Simulation summary

Ca2MgAl (P4/mmm, No. 123) by r²SCAN -> resistivity times mean free path along worst axis 23.9 ×10⁻¹⁶ Ω m²
La2Pd4AgAs3 (P-4m2) by r²SCAN -> electrons per atom (filled shells, La 5d) 2.0, band centre from the Fermi level (filled shells, La 5d) -2.65 eV, electrons per atom (filled shells, La 4f) 0.2, band centre from the Fermi level (filled shells, La 4f) -2.00 eV, electrons per atom (filled shells, Pd 4d) 9.3, band centre from the Fermi level (filled shells, Pd 4d) -3.31 eV